DFT results

CaTiP2O8 (C2/m), +3.6% biaxial strain in the (100) plane, other dimensions held
functional: CAM-B3LYP
computed energy band gap: 7.12 eV

C4H6N6S3 (C2/c)
functional: PBE0
computed energy band gap: 3.49 eV

Cr4GeC2As (P-6m2)
functional: PBEsol+DMFT
computed energy band gap: 0.00 eV

Ti6NbWFe4 (I4/mmm)
functional: mBEEF
computed energy band gap: 0.00 eV

MoCr2Ge (Ama2), ε_biax = -3% in the (010) plane, all other strains zero
functional: PBEsol
computed energy band gap: 0.00 eV

CaN6 (P21/m)
functional: vdW-DF3-opt2
computed energy band gap: 3.62 eV

Mg2GeO4 (I-42d)
functional: r2SCAN
computed energy band gap: 3.98 eV
measured: Mg2GeO4 (spinel, Fd-3m): optical gap 5.1 eV (film, spectroscopic ellipsometry)

Sr2CaB6O12 (R-3)
functional: HSE06
computed energy band gap: 6.82 eV

MnAl2TiO6 (R3), +0.5% (0001) biaxial strain
functional: HSE06
remark: not the ground state
computed energy band gap: 3.38 eV

CdCN2 (R-3m), -0.8% (0001) biaxial strain
functional: GLLB-SC
computed energy band gap: 3.98 eV

RuFe2ZnC (P4/mmm), +3.6% axial strain along [001] at fixed cross-section
functional: WC
computed energy band gap: 0.00 eV

Sc4AgNi2Hg (R-3m)
functional: HISS
computed energy band gap: 0.00 eV

VMoS3Se (P3m1)
functional: HSE06+D3(BJ)
computed energy band gap: 0.00 eV

double perovskite Sr2TiMoO6 (Fm-3m)
functional: HISS
computed energy band gap: 0.00 eV

Pd2Cu7Sn3 (P3m1)
functional: r2SCAN
computed energy band gap: 0.00 eV

Kr (Fm-3m), P = 2 GPa
functional: DD-RSH-CAM
computed energy band gap: 11.90 eV
measured: Kr (solid) at ambient pressure: band gap 11.6 eV (ionization to conduction band bottom)

CaTiSiGeO7 (P1)
functional: HSE06
computed energy band gap: 4.96 eV

Ti4RuAlC2 (P-6m2)
functional: SCAN
computed energy band gap: 0.00 eV

Pb3CdSeTe3 (Cm), +3% biaxial strain in the (001) plane
functional: HSE06
computed energy band gap: 1.07 eV

TiCo6Ge6 (P6/mmm), -0.75% uniaxial strain along [0001]
functional: r2SCAN
computed energy band gap: 0.00 eV

CsCrS2O8 (P-3)
functional: HSE06
computed energy band gap: 5.05 eV

PdPtFe6 (P-6m2)
functional: HSEsol
computed energy band gap: 0.00 eV

ZnAl4As4S (R3m), -2.4% (0001) biaxial strain
functional: HSE06
computed energy band gap: 1.88 eV

UCuP2 (I4/mmm), ε_biax = +4.5% in the (001) plane, all other strains zero
functional: HSE12s
computed energy band gap: 0.00 eV

NbTe2 (Fmm2)
functional: HSE06+D3(BJ)
computed energy band gap: 0.00 eV
measured: NbTe2 (C2/m): band gap 0 eV (a metal, no gap)

ordered RbGeP0.5As0.5 (P3m1)
functional: HSE12s
computed energy band gap: 0.96 eV

CsCrTe2 (R3m), +1% (0001) biaxial strain
functional: DD-r²SCANH
computed energy band gap: 0.97 eV

Cu2MnGa (Fm-3m), up-up-down-down magnetic structure
functional: PBEsol
computed energy band gap: 0.00 eV

TiSOCl6 (P-1), -2% (001) biaxial strain
functional: HSEsol
computed energy band gap: 3.55 eV

KInP2S7 (C2), P = 2 GPa
functional: r²SCANh
computed energy band gap: 3.15 eV

RbCaH3 (Pm-3m), +2.4% biaxial strain in the (001) plane
functional: GW (G0W0@PBE)
computed energy band gap: 5.77 eV

CdI2-type SiS2 (P-3m1)
functional: r²SCAN+D3(BJ)
computed energy band gap: 1.73 eV